formula & symmetry & system & theory & surface energy per unit area [J/m²] \\
\hline
LaY4N5 & R-3m & (11-20) surface, 7.0 Å film & DFT (PBE) & 1.7 \\